First-principles data

1. TaNb2VO10 in Pm, +1.5% uniaxial strain along [100]: PBE+D3(BJ) (remark: doubtful) electron effective mass 1.45 electron masses
2. hexagonal WSbBr in P-6m2, #187: vdW-DF (remark: doubtful: it includes the strain energy of another functional's geometry) formation energy 0.3 eV per atom
3. rutile NiF<sub>2</sub> in P4<sub>2</sub>/mnm, #136: PBE0 magnetic moment 0.0 μB per atom
4. tetragonal strontium ruthenium niobium oxide (Sr<sub>2</sub>RuNbO<sub>6</sub>) in P4/mmm, #123: MACE-MPA-0 (machine-learned potential) bulk modulus 158 GPa
5. tetragonal magnesium tin nitride (MgSnN<sub>2</sub>) in I-42d, #122: vdW-DF-cx volume 14 Å³ per atom
6. hexagonal Cu-Sn compound Cu<sub>3</sub>Sn in P6<sub>3</sub>/mmc, #194, -1% biaxial strain in the (0001) plane: LDA density of states within about 0.2 eV of the Fermi level 0.248 states/eV per atom, mean in-plane stress, positive in tension -1.948 GPa
7. rhombohedral AgGaOTe in R3m, #160, at 2 GPa: LDA volume 17 Å³ per atom
8. Pd3PtNiSi5 in P4mm: PET-OMat-S (machine-learned potential) shear modulus (Hill average) 10.61 GPa, Young's modulus (Hill average) 31.18 GPa, elastic constant C11 178.8 GPa, elastic constant C12 163.9 GPa, elastic constant C13 159.6 GPa, elastic constant C33 187.7 GPa